DFT results

Σ29(520)[001] STGB in a bicrystal of fcc Au by RPBE (remark: not checked against measurements; may depend on the cell's size) -> interfacial work of separation 0.94 J/m^2